formula, space group, system, theory, remark, defect formation energy [eV]
Li2Zn2PAs, R3m, "neutral Li vacancy (10-fold site), under +1.2% of biaxial strain in the (0001) plane ({111} on the underlying cubic axes), 24-atom cell, from the pure elements", DFT (PBE), -, 1.62
HfZrTi2O8, "C222, no. 21", "neutral Hf-on-Ti antisite defect, vs. pure elements, 36 atoms/cell", SevenNet-l3i5 (machine-learned potential), -, -1.55
In4Ga2P3As3, "P1, no. 1", "neutral As-on-P antisite defect (site 3 of 3), vs. pure elements, 24 atoms/cell", PET-MAD-S 1.6+D3(BJ) (machine-learned potential), -, -0.08
Cu2CdSiSe4, "I-4, no. 82", "neutral missing Cu atom (site 2 of 2), vs. pure elements, 32 atoms/cell", DFT (PBE), -, 0.33
Hf3SnSe2S6, -, "neutral S vacancy (next to 2 Hf and 1 Sn) in a sheet, 36-atom cell, from the pure elements", DFT (r2SCAN), -, 1.74
La3Co4Sn13, "Pm-3n, no. 223", "neutral Sn-on-Co antisite defect, vs. pure elements, 40 atoms/cell", DFT-LDA, doubtful: it includes the strain energy of another functional's geometry, 2.42
Ga3AsBi2, Cm, "neutral Bi-on-Ga antisite (next to 2 As and 2 Bi), 30-atom cell, from the pure elements", DFT (PBE), doubtful: it includes the strain energy of another functional's geometry, 1.43
TiSiC2, "P63mc, no. 186", "neutral missing Ti atom, vs. pure elements, 32 atoms/cell", MACE-MPA-0 (machine-learned potential), -, 5.50
ordered Ga0.5Al0.5As, "P1, no. 1", "neutral missing Al atom (site 2 of 3), vs. pure elements, 24 atoms/cell", revPBE+D3(BJ), doubtful: it includes the strain energy of another functional's geometry, 3.89
ScInAl2O6, "R3, no. 146", "neutral In-on-Sc antisite defect, vs. pure elements, 40 atoms/cell", MACE-MPA-0 (machine-learned potential), -, 4.93
Si3C2Ge, C2, "neutral C-on-Ge antisite, 36-atom cell, from the pure elements", DFT (r2SCAN), doubtful: it includes the strain energy of another functional's geometry, -1.48
HfTaTe4, "P-3m1, no. 164", "neutral missing Ta atom, vs. pure elements, 24 atoms/cell", r²SCAN+D3(BJ), -, 1.72